Crystal; Case; Functional; Remark; Result
bare Ta(110) slab; "C atom (in C14H17Ru; bonded to 3 C and Ru; one of 2 alike) of reacted Ru(EtCp)2 (split into C14H17Ru (on Ta) and H (on Ta)), adsorption density 0.81 nm⁻²"; RPBE ΔSCF on r2SCAN+rVV10 geometries; "its lab check passed, but had no case like this; other products may be lower"; core-level C 1s binding energy (from the Fermi level, calibrated to one measured line) 284.53 eV
bare Cu(111) slab; "C atom (bonded to 3 H and C; one of 3 alike) of intact adsorbed tBuNH2, adsorption density 1.14 nm⁻²"; RPBE ΔSCF on r2SCAN+rVV10 geometries; "its lab check passed, but had no case like this; the hole is probably overscreened in this small cell"; core-level C 1s binding energy (from the Fermi level, calibrated to one measured line) 284.94 eV
bare Cu2O(111); "C atom (in C4H10Ga; bonded to 2 H, C and Ga; one of 2 alike) of reacted GaEt3 (split into C4H10Ga (on O) and C2H5CuO (with CuO from the slab, with no bond to the surface)), coverage 0.81 per nm²"; HSE06 ΔSCF on r2SCAN+rVV10 geometries; "its lab check passed, but had no case like this; another termination may be more stable; the surface is metastable, as it has a lower form; includes a rearrangement of the slab; other products may be lower"; core-level C 1s binding energy (from the vacuum level of the adsorbate-free surface, calibrated to one measured line) 288.84 eV
bare Mo(110); C atom (bonded to 3 H and Al) of intact adsorbed AlMeCl2, coverage 0.89 per nm²; r2SCAN ΔSCF on r2SCAN+rVV10 geometries; "its lab check passed, but had no case like this; at best metastable, as a reacted form is lower; a charge-transfer final state, so the main line may lie higher"; core-level C 1s binding energy (from the Fermi level, calibrated to one measured line) 283.34 eV
bare (0001) face of beta-Si3N4; "C atom (in C4H10AlO; bonded to 3 H and Al) of the adsorbed product of the step AlMe2(OiPr) → AlMe(OiPr)* + Me*, adsorption density 0.67 nm⁻²"; r2SCAN ΔSCF on r2SCAN+rVV10 geometries; "its lab check passed, but had no case like this; the surface is metastable, as it has a lower form; the product may have lower forms"; core-level C 1s binding energy (from the vacuum level of the adsorbate-free surface, calibrated to one measured line) 288.88 eV
OH-terminated amorphous InGaZnO4 (6.9 OH nm⁻²); "C atom (in C2H7OSn; bonded to 3 H and Sn; one of 2 alike) of the adsorbed product of the step O-SnMe3* + H2O → O-SnMe2(OH)* + CH4 (earlier: SnMe4 binds at O-H and loses Me as CH4), adsorption density 0.86 nm⁻²"; HSE06 ΔSCF on r2SCAN+rVV10 geometries; "its lab check passed, but had no case like this; one small patch, and a learned potential made the glass; the surface is metastable, as it has a lower form; the product may have lower forms"; core-level C 1s binding energy (from the vacuum level of the adsorbate-free surface, calibrated to one measured line) 289.53 eV
amorphous HfO2 with 6.7 OH per nm²; "C atom (in a molecule with no bond to the surface; bonded to H, 2 C and Ru; one of 8 alike) of intact adsorbed Ru(EtCp)2, coverage 0.84 per nm²"; r2SCAN ΔSCF on r2SCAN+rVV10 geometries; "its lab check passed, but had no case like this; one small patch, and a learned potential made the glass"; core-level C 1s binding energy (from the vacuum level of the adsorbate-free surface, calibrated to one measured line) 289.15 eV
chlorinated α-Al2O3(0001), with 5.1 terminal Cl and 5.1 bridging OH per nm²; "C atom (in C6H18N3Zr; bonded to 3 H and N; one of 6 alike) of the adsorbed product of the step O-H* + Zr(NMe2)4 → O-Zr(NMe2)3* + HNMe2, adsorption density 0.73 nm⁻²"; PBEsol ΔSCF on r2SCAN+rVV10 geometries; "its lab check passed, but had no case like this; the product may have lower forms"; core-level C 1s binding energy (from the vacuum level of the adsorbate-free surface, calibrated to one measured line) 292.29 eV
α-cristobalite SiO2(101) slab with single (Q3) silanols at a coverage of 4.9 nm⁻²; "C atom (in C3H9O5Si; bonded to 3 H and O; one of 3 alike) of the adsorbed product of the step O-SiMe(OMe)2* + O3 → O-Si(OMe)2(OOOMe)* (earlier: SiMe(OMe)3 binds at O-H and loses OMe as MeOH), adsorption density 0.61 nm⁻²"; HSE06 ΔSCF on r2SCAN+rVV10 geometries; "its lab check passed, but had no case like this; the product may have lower forms"; core-level C 1s binding energy (from the vacuum level of the adsorbate-free surface, calibrated to one measured line) 292.50 eV
bare Ti(0001) slab; "C atom (in C5HF4O2; bonded to 2 C and O) of reacted hexafluoroacetylacetone (enol) (split into C5HF4O2 (on Ti), 2 × F (on Ti) and H (on Ti)), adsorption density 0.84 nm⁻²"; RPBE ΔSCF on r2SCAN+rVV10 geometries; "its lab check passed, but had no case like this; other products may be lower"; core-level C 1s binding energy (from the Fermi level, calibrated to one measured line) 286.40 eV
clean AlN(10-10); "C atom (bonded to 3 H and C; one of 3 alike) of intact adsorbed GaEt3, adsorption density 1.08 nm⁻²"; r2SCAN ΔSCF on r2SCAN+rVV10 geometries; "its lab check passed, but had no case like this; at best metastable, as a reacted form is lower"; core-level C 1s binding energy (from the vacuum level of the adsorbate-free surface, calibrated to one measured line) 290.16 eV
TiN(111) with a mixed O/OH termination (O:OH = 2:1) filling all sites of the next N layer; "C atom (in C2H6Al; bonded to 3 H and Al; C-Al 1.95 Å) of the adsorbed product of the step O-H* + AlMe3 → O-AlMe2* + CH4, adsorption density 1.08 nm⁻²"; r2SCAN ΔSCF on r2SCAN+rVV10 geometries; "its lab check passed, but had no case like this; an idealized termination; the product may have lower forms; the hole is probably overscreened in this small cell"; core-level C 1s binding energy (from the Fermi level, calibrated to one measured line) 283.37 eV
clean (101) face of TiO2 in the anatase structure; C atom (bonded to 3 H and C) of intact adsorbed acetic acid, adsorption density 0.86 nm⁻²; HSE06 ΔSCF on r2SCAN+rVV10 geometries; -; core-level C 1s binding energy (from the vacuum level of the adsorbate-free surface, calibrated to one measured line) 291.24 eV
0.25 ML O(hcp)/Ru(0001)-(2×2); "C atom (bonded to 3 H and C; one of 2 alike) of intact adsorbed HNEt2, adsorption density 0.99 nm⁻²"; r2SCAN ΔSCF on r2SCAN+rVV10 geometries; "its lab check passed, but had no case like this; the hole is probably overscreened in this small cell"; core-level C 1s binding energy (from the Fermi level, calibrated to one measured line) 284.62 eV
hydroxylated bixbyite Y2O3(111), with 3.1 bridging OH per nm²; "C atom (in C2H5O; bonded to 2 H, O and C) of reacted EtOH (split into C2H5O (on Y) and H (on O)), coverage 0.52 per nm²"; PBEsol ΔSCF on r2SCAN+rVV10 geometries; "its lab check passed, but had no case like this; other products may be lower"; core-level C 1s binding energy (from the vacuum level of the adsorbate-free surface, calibrated to one measured line) 290.21 eV
fluorinated wurtzite ZnO(10-10), with 11.9 F per nm²; "C atom (in C5H7O2; bonded to O and 2 C; one of 2 alike) of reacted acetylacetone (enol) (split into C5H7O2 (on Zn) and H (on O)), coverage 0.75 per nm²"; HSE06 ΔSCF on r2SCAN+rVV10 geometries; "its lab check passed, but had no case like this; the surface is metastable, as it has a lower form; other products may be lower"; core-level C 1s binding energy (from the vacuum level of the adsorbate-free surface, calibrated to one measured line) 293.44 eV
4H-SiC(000-1), with one H on each top C atom; "surface C atom (bonded to H and 2 Si, and to O of the adsorbate; 0.3 Å above the adsorbate-free surface's top heavy atom) beside adsorbed atomic O, coverage 1.02 per nm²"; r2SCAN ΔSCF on r2SCAN+rVV10 geometries; "at best metastable, as a reacted form is lower; a bond of the surface opens"; "core-level C 1s binding energy (from the vacuum level of the adsorbate-free surface, calibrated to one measured line) 287.88 eV; core-level C 1s binding-energy shift (relative to the substrate's own line) 2.00 eV; initial-state part of the C 1s shift (relative to the substrate's own line) 1.39 eV; final-state (screening) part of the C 1s shift (relative to the substrate's own line) 0.61 eV"
bare monoclinic ZrO2(001); "C atom (in C2H5S; bonded to 2 H, C and S) of reacted EtSH (split into C2H5S (on Zr) and H (on O)), coverage 0.93 per nm²"; HSE06 ΔSCF on r2SCAN+rVV10 geometries; "its lab check passed, but had no case like this; the surface is metastable, as it has a lower form; other products may be lower"; core-level C 1s binding energy (from the vacuum level of the adsorbate-free surface, calibrated to one measured line) 290.34 eV
bare Ir(111) slab; C atom (bonded to H, 2 C and Co, and to Ir of the surface) of intact adsorbed CoCp2, adsorption density 0.98 nm⁻²; PBEsol ΔSCF on r2SCAN+rVV10 geometries; "its lab check passed, but had no case like this; partly dissociated, with a bond stretched by over 18%; may be in another magnetic state"; core-level C 1s binding energy (from the Fermi level, calibrated to one measured line) 284.21 eV
Pt(111) with a quarter monolayer of O adsorbed at fcc hollows in a (2×2) pattern; "C atom (in C10H9Ru; bonded to 2 C and Ru, and to Pt of the surface) of the adsorbed product of the step RuCp2 → C10H9Ru* + H* (RuCp2 dissociates at a C-H bond of a ring), adsorption density 0.94 nm⁻²"; PBEsol ΔSCF on r2SCAN+rVV10 geometries; "its lab check passed, but had no case like this; the program warned about the relaxation's electronic state; the product may have lower forms"; core-level C 1s binding energy (from the Fermi level, calibrated to one measured line) 284.49 eV
distorted cubic TaN(100) without adsorbates; "C atom (bonded to 3 H and N; one of 3 alike) of intact adsorbed NMe3, adsorption density 0.65 nm⁻²"; r2SCAN ΔSCF on r2SCAN+rVV10 geometries; "its lab check passed, but had no case like this; the thin slab distorts; the surface is metastable, as it has a lower form; the slab is probably too thin, so it may be 0.4 eV off; the hole is probably overscreened in this small cell"; core-level C 1s binding energy (from the Fermi level, calibrated to one measured line) 286.86 eV
bare Co(0001) slab; "C atom (bonded to H, 2 C and Pt, and to Co of the surface; one of 2 alike) of intact adsorbed Pt(MeCp)Me3, adsorption density 1.19 nm⁻²"; PBEsol ΔSCF on r2SCAN+rVV10 geometries; "its lab check passed, but had no case like this; at best metastable, as a reacted form is lower"; core-level C 1s binding energy (from the Fermi level, calibrated to one measured line) 284.60 eV
bare, unpassivated NiSi(010) (space group No. 62, Pnma setting, b shortest); "C atom (bonded to O and Co, and to Ni of the surface; one of 2 alike) of intact adsorbed dicobalt hexacarbonyl tert-butylacetylene, adsorption density 0.44 nm⁻²"; r2SCAN ΔSCF on r2SCAN+rVV10 geometries; "its lab check passed, but had no case like this; the thin slab distorts; the surface is metastable, as it has a lower form; partly dissociated, with a bond stretched by over 18%; a bond of the surface opens"; core-level C 1s binding energy (from the Fermi level, calibrated to one measured line) 285.65 eV
bare Ge(100), with buckled dimers (p(2×2)); "C atom (in C6H14N; bonded to 3 H and C; one of 4 alike) of the adsorbed product of the step SiH3(NiPr2) → SiH3* + NiPr2*, coverage 0.78 per nm²"; r2SCAN ΔSCF on r2SCAN+rVV10 geometries; "its lab check passed, but had no case like this; the product may have lower forms"; core-level C 1s binding energy (from the vacuum level of the adsorbate-free surface, calibrated to one measured line) 289.23 eV
(NH2 + H)/Si(100)-(2×1) (one pair per dimer, all NH2 on one side of the row); "C atom (in C4F6; bonded to 2 F and C, and to N of the surface; one of 2 alike) of reacted hexafluorobutadiene (turned into C4H4F6N2 (with H4N2 from the slab, on Si)), adsorption density 0.85 nm⁻²"; PBEsol ΔSCF on r2SCAN+rVV10 geometries; "its lab check passed, but had no case like this; other products may be lower"; core-level C 1s binding energy (from the vacuum level of the adsorbate-free surface, calibrated to one measured line) 294.36 eV
amorphous SiO2 between Mo(110) electrodes with 1.8 more O per nm²; "added C atom (bonded to 5 Mo at 1.96 to 2.50 Å; 0.3 Å outside the electrode's outer plane) at interstitial C (0.3 Å outside the electrode's outer plane) in a stack"; PBEsol ΔSCF on r2SCAN geometries; "atoms' shifts narrowly missed their lab check; one small model of the interface; the stack has a lower, rebuilt form; the oxide's binding energies are probably too high"; core-level C 1s binding energy (from the Fermi level, calibrated to one measured line) 283.12 eV
bare In0.5Ga0.5As(110); "C atom (bonded to 3 H and C; one of 2 alike) of intact adsorbed iPrOH, coverage 0.69 per nm²"; r2SCAN ΔSCF on r2SCAN+rVV10 geometries; "its lab check passed, but had no case like this; the alloy is an ordered stand-in"; core-level C 1s binding energy (from the vacuum level of the adsorbate-free surface, calibrated to one measured line) 290.17 eV
pristine (0001) facet of hexagonal-phase La2O3; "C atom (bonded to 3 H and Si; one of 6 alike) of intact adsorbed SiMe3(NHSiMe3), adsorption density 0.83 nm⁻²"; PBEsol ΔSCF on r2SCAN+rVV10 geometries; "its lab check passed, but had no case like this; a little less sure, as it converged slowly"; core-level C 1s binding energy (from the vacuum level of the adsorbate-free surface, calibrated to one measured line) 289.14 eV
bare W(110) slab; C atom (bonded to O and Ru, and to 2 W of the surface) of intact adsorbed RuCpEt(CO)2, adsorption density 0.88 nm⁻²; PBEsol ΔSCF on r2SCAN+rVV10 geometries; its lab check passed, but had no case like this; core-level C 1s binding energy (from the Fermi level, calibrated to one measured line) 284.91 eV
OH-terminated amorphous Ta2O5 (4.7 OH nm⁻²); "C atom (in C9H24N3Zr; bonded to 2 H, N and C; one of 3 alike) of the adsorbed product of the step O-H* + Zr(NEtMe)4 → O-Zr(NEtMe)3* + HNEtMe, adsorption density 0.79 nm⁻²"; r2SCAN ΔSCF on r2SCAN+rVV10 geometries; "its lab check passed, but had no case like this; one small patch, and a learned potential made the glass; the surface is metastable, as it has a lower form; the product may have lower forms"; core-level C 1s binding energy (from the vacuum level of the adsorbate-free surface, calibrated to one measured line) 290.06 eV